Calculated properties

r²SCAN+rVV10 run on bare ruthenium(0001), reaction NiCp2 → Ni(C5H5)* + C5H5* (NiCp2 = bis(cyclopentadienyl)nickel), 1.01 nm² supercell (remark: crowded by its periodic images) finished: Ni-C interatomic distance at the TS geometry (min. of 5 bonds broken in the reaction) = 2.76 Å, longest nickel–carbon distance in the transition state among the 5 such bonds broken in the reaction = 5.06 Å, lower bound on the imaginary frequency of the transition state = 71 1/cm